Simulation summary

## freestanding 1T-SnS2 monolayer with one C adatom
HSE06 hybrid DFT results
remark: the same atoms are lower as another defect; such sites, shapes and spins missed their lab check
d(C–S) to the nearest neighbour at q = -1: 1.62 Å
out-of-plane height of C above the monolayer's outer atomic plane in the -1 charge state: 0.62 Å
C Bader charge, charge state -1: -0.66 e
net magnetic moment from spin at q = -2: 0.0 μB
d(C–S) to the nearest neighbour at q = -2: 1.59 Å
out-of-plane height of C above the monolayer's outer atomic plane in the -2 charge state: 0.61 Å

## zinc-blende cadmium monosulfide, carbon-for-cadmium substitution
DD-RSH-CAM results
C–S nearest-neighbour bond length for charge +2: 1.71 Å
C dopant offset from the lattice site at q = +2: 0.86 Å
C–S nearest-neighbour bond length for charge +1: 1.77 Å
C dopant offset from the lattice site at q = +1: 0.71 Å
C–S nearest-neighbour bond length for charge 0: 1.69 Å
C dopant offset from the lattice site at q = 0: 1.95 Å

## 3R-MoS2 [R3m], interstitial C
r²SCAN+rVV10 results
C–S nearest-neighbour bond length for charge 0: 1.63 Å

## 1T-hafnium(IV) sulfide [P-3m1, No. 164], carbon interstitial
r²SCAN+rVV10 results
remark: this charge state isn't settled
C–S nearest-neighbour bond length for charge 0: 1.62 Å